Simulation summary

* KLaSSe (space group R3m), (11-20) surface, 4.3 Å film: r2SCAN meta-GGA calculated electronic band gap 3.3 eV
* HfGeO₄ (hafnium germanate) (space group I4₁/amd): r2SCAN meta-GGA calculated max. energy gap near EF 5.057 eV, calculated energy gap between occupied and unoccupied states 5.057 eV
* (0 0 1)-oriented AuSnSb surface (space group P2₁3), 6.6 Å slab: r²SCAN+SOC (remark: doubtful: it includes the strain energy of another functional's geometry) surface energy 0.5 J/m²
* Rh₂B, thin film exposing the (001) face, ≈8 Å thick, Rh → Ru substitution at the outermost Rh sites: HSE06 hybrid DFT density of states N(E) averaged over approximately EF ± 0.2 eV 0.738 states/eV per atom
* Sc₄SnC₂Se (space group P6̄m2): DFT-LDA density of states N(E) averaged over approximately EF ± 0.4 eV 0.266 states/eV per atom
* Ti2NbGe2 (space group P4/mbm): DFT (PBEsol) bulk modulus B0 159 GPa
* wurtzite CdSe (space group P63mc), (10-10) surface, 14.9 Å film: HSE06@PBE electron affinity χ 4.5 eV; vs experimental value: CdSe (hexagonal, P63mc): electron affinity = 4.95 eV
* Ga₆Te₄SeS (space group Cm), free-standing 2D crystal, layer number N = 1: N12 (remark: doubtful: it includes the strain energy of another functional's geometry) heat of formation -0.4 eV/atom
* CaRu₂C₂ (space group I4/mmm), neutral calcium vacancy, 25-atom supercell: r2SCAN meta-GGA mean outward relaxation of the nearest neighbours around the defect 0.025 Å, largest displacement of a host atom 0.288 Å
* TaPt₂SSe₅ (space group Cm), neutral selenium vacancy (site 1 of 5), 36-atom supercell, elemental reference states: HSE06+D3(BJ) (remark: doubtful: it includes the strain energy of another functional's geometry) ΔEf 0.3 eV
* Y2CuAl3 (space group P63/mmc), (10-10) surface, 4.8 Å film: r2SCAN meta-GGA avg. NN distance rNN 2.812 Å, vertical distance between the film's topmost and bottommost nuclei 3.607 Å, closest atom–atom distance 2.621 Å
* Hf₂Sn₂PtSe₁₀ (space group Cm), free-standing 2D crystal, 2 monolayers: HSE06 hybrid DFT calculated minimum direct band gap 1.700 eV
* Fe3Si4 (space group C2/m), (001) surface, 13.3 Å film: HSE06 hybrid DFT density of states N(E) averaged over approximately EF ± 0.2 eV 0.191 states/eV per atom, spin polarization P close to the Fermi level 9.53 %, maximum spin magnetic moment on a single atom 2.521 Bohr magnetons
* fluorite-type cobalt disilicide (space group Fm3̄m): optB88-vdW density of states N(E) averaged over approximately EF ± 0.4 eV 0.382 states/eV per atom
* NpCl₃ (neptunium(III) chloride) (space group P6₃/m), (0001) surface plane, 6.3 Å slab: r2SCAN meta-GGA maximum spin magnetic moment on a single atom 3.972 Bohr magnetons
* CdO (cadmium monoxide) (space group Fm3̄m): PBEsol+D3(BJ) (remark: doubtful: it includes the strain energy of another functional's geometry) heat of formation -1.1 eV/atom; vs experimental value: formation enthalpy = -259.4 kJ/mol (298 K)